First-principles data

HSE06 with spin–orbit coupling run on AgCu2PSe4 [I-42m, #121], hole carriers finished: Seebeck coefficient at 600 K and a carrier concentration of 1e+18 cm⁻³ = 615 μV K⁻¹, Seebeck coefficient at 600 K and a carrier concentration of 1e+19 cm⁻³ = 422 μV K⁻¹, Seebeck coefficient at 600 K and a carrier concentration of 1e+20 cm⁻³ = 256 μV K⁻¹, Seebeck coefficient at 600 K and a carrier concentration of 1e+21 cm⁻³ = 130 μV K⁻¹
r2SCAN with spin–orbit coupling run on Na2O [Fm-3m], holes (remark: The holes are so heavy that they may hop rather than move in bands, which the calculation assumes) finished: Seebeck coefficient at 600 K and a carrier concentration of 1e+18 cm⁻³ = 980 μV K⁻¹, Seebeck coefficient at 600 K and a carrier concentration of 1e+19 cm⁻³ = 782 μV K⁻¹, Seebeck coefficient at 600 K and a carrier concentration of 1e+20 cm⁻³ = 583 μV K⁻¹, Seebeck coefficient at 600 K and a carrier concentration of 1e+21 cm⁻³ = 385 μV K⁻¹
r2SCAN with spin–orbit coupling run on SrPS4 [P-1, #2], mobile electrons finished: Seebeck coefficient at 600 K and a carrier concentration of 1e+18 cm⁻³ = -741 μV K⁻¹, Seebeck coefficient at 600 K and a carrier concentration of 1e+19 cm⁻³ = -542 μV K⁻¹, Seebeck coefficient at 600 K and a carrier concentration of 1e+20 cm⁻³ = -344 μV K⁻¹, Seebeck coefficient at 600 K and a carrier concentration of 1e+21 cm⁻³ = -141 μV K⁻¹
r2SCAN with spin–orbit coupling run on Ca2ZnSb2 [Cmc21, #36], hole carriers (remark: The undoped crystal's own electrons and holes change the coefficient by 10 μV/K or more up to 10¹⁸ per cm³ at 600 K and up to 10¹⁹ at 900 K, and the second set's often at heavier doping and lower temperature too. Those values, of which some even have their sign reversed, hang on the gap, and on giving electrons and holes the same relaxation time. r2SCAN usually makes a gap too narrow. HSE06 gives these bands a gap of 0.49 eV) finished: Seebeck coefficient at 600 K and a carrier concentration of 1e+18 cm⁻³ = 166 μV K⁻¹, Seebeck coefficient at 600 K and a carrier concentration of 1e+19 cm⁻³ = 271 μV K⁻¹, Seebeck coefficient at 600 K and a carrier concentration of 1e+20 cm⁻³ = 127 μV K⁻¹